Calculated properties

Within DFT-LDA, SnS2 in R-3m (+1.2% uniaxial strain along [1-100]) is found to have a cell volume per atom of 22.5 Å³ per atom.

PdAu3Sn6 in P3m1 (-1.6% biaxial strain in the (0001) plane) was studied in r2SCAN+rVV10 (remark: doubtful: the average over energy may be far from the value at the Fermi level itself, and can even change the other way), where its density of states N(E) averaged over approximately EF ± 0.2 eV equals 0.403 states/eV per atom.

Within vdW-DF2, PdSrSe in I41md, #109 is found to have a density of states N(E) averaged over approximately EF ± 0.2 eV of 0.129 states/eV per atom.

SnPt7 in Fm-3m, #225 was studied in DFT-LDA, where its B0 equals 274 GPa.

ZrV2S4Te2 in P-3m1, #164 was studied in DFT-LDA, where its magnetic moment per atom equals 0.24 μ_B/atom.

TiCo3 in R-3m (on the lattice of WCo3) was studied in r2SCAN meta-GGA (remark: doubtful), where its magnetic moment per atom equals 0.72 μ_B/atom.

Al2GaCo in Cmcm, #63 was studied in PBEsol+DMFT, where its maximum long-time d-shell magnetic moment in the paramagnetic phase equals 0.164 μB, its maximum equal-time d-shell moment equals 1.326 μB and its quasiparticle mass enhancement equals 1.269.

Within EAM (force field), Cu2Fe4Ti5Ta in I4/mmm, #139 is found to have a cell volume per atom of 14.2 Å³ per atom.

PbCdTe2 in Amm2 was studied in DFT-LDA (remark: doubtful), where its mean Fermi speed equals 3.387 10⁵ m/s.

Ir7W in Fm-3m, #225 was studied in GFN1-xTB (tight binding), where its Hill shear modulus equals 127.7 GPa, its Hill-averaged Young's modulus equals 321.4 GPa, its elastic constant C11 equals 373.4 GPa, its elastic constant C12 equals 145.3 GPa, its elastic constant C44 equals 137.8 GPa and its Poisson's ratio (Voigt–Reuss–Hill average) equals 0.258.

Within r2SCAN meta-GGA, RhNiRu4Ta2 in P4/mmm, #123 is found to have a ρ_calc of 13.61 g/cm3, an average nearest-neighbor distance of 2.687 angstrom, a lattice parameter a of 3.850 angstrom, a c-axis length of 7.633 angstrom and a mean distance between the rhodium site and the 12 closest atoms of 2.738 angstrom.

ZnAu5Ba in I-4m2, #119 was studied in BLYP, where its formation enthalpy equals -0.49 eV/atom.

Within GGA-PBEsol, TaLi7O6 in R3, #146 (remark: doubtful) is found to have a me* of 2.39 m0.

Within GGA-PBEsol, NbW3Ni4Ge4 in Pm (-0.75% biaxial strain in the (001) plane) is found to have a density of states N(E) averaged over approximately EF ± 0.4 eV of 0.483 states/eV per atom, a strain energy Es of 1.678 meV/atom and a direction-averaged in-plane stress σip (positive for tension) of -2.631 GPa.

Within SCC-DFTB+LJ (tight binding), n-butane (C4H10) (biaxial ε∥ = -1.2%, (001) plane) is found to have a computed band-gap energy of 13.09 eV.

Rb2SiSb2 in Ibam, #72 was studied in GGA-PBEsol, where its directional harmonic mean hole mass ⟨1/mh*⟩⁻¹ equals 0.570 m0, its Hill shear modulus equals 6.94 GPa, its Hill-averaged Young's modulus equals 18.29 GPa, its Poisson's ratio (Voigt–Reuss–Hill average) equals 0.318 and its longitudinal wave velocity of the polycrystalline aggregate equals 2.597 km/s.

Within rev-vdW-DF2, Mo2V2STe7 in P3m1 (+0.5% uniaxial strain along [0001]) is found to have a lattice parameter a of 3.505 angstrom, a c-axis length of 27.37 angstrom, a ρ_calc of 6.950 g/cm3, an average nearest-neighbor distance of 2.661 angstrom, a minimum first-shell distance around Mo of 2.725 angstrom and a maximum first-shell Mo–neighbour separation r_max of 2.728 angstrom.

Within HSE06 hybrid DFT, GaNa4Cl5 in C2/m, #12 (biaxial ε∥ = +1%, (001) plane) is found to have a computed band-gap energy of 4.71 eV.

NbVO5 in P4/nmm, #129 (+1.5% [100] uniaxial strain) was studied in optB88-vdW, where its cell volume per atom equals 13.4 Å³ per atom.

FeIr3 in Pm-3m (+1.6% uniaxial strain along [001]) was studied in BEEF-vdW, where its cell volume per atom equals 14.1 Å³ per atom.

Within HSE06 hybrid DFT, ZnTe in P63/mmc is found to have a computed band-gap energy of 0.00 eV. When ZnTe (phase not stated) is measured, the band gap is 2.26 eV (300 K, direct; zincblende and wurtzite not distinguished).

Cu3SbTe4 in I-42m, #121 (biaxially strained by +3% in the (001) plane, cell otherwise fixed) was studied in GGA-PBEsol, where its density of states N(E) averaged over approximately EF ± 0.2 eV equals 0.418 states/eV per atom, its strain energy Es equals 17.20 meV/atom and its direction-averaged in-plane stress σip (positive for tension) equals 3.240 GPa.

Within PET-MAD-S 1.6 (machine-learned potential), InB2NSb2 in P3m1, #156 is found to have a formation enthalpy of 0.11 eV/atom.

Within HSE06 hybrid DFT, Tl2PtF6 in P-3m1, #164 is found to have a threshold energy for strong absorption (10 per micrometer) of 4.066 eV, an optical reflectance for 589 nm light of 9.663 %, a refractive index n (λ = 589 nm) of 1.902, an extinction coefficient at 589 nm of 0.000, a refractive index n (λ = 193 nm) of 2.226 and an extinction coefficient at 193 nm of 0.057.